Computed values

PET-OMat-S (machine-learned potential) predicts that Be2Re (P63/mmc) has a cell volume per atom of 9.9 Å^3/atom.
DFT-PBEsol predicts that an In_Sn center in Ca3ZnAl3Sn2 (#157) (1 in every 12 substituted) has a substitutional energy of 0.55 eV.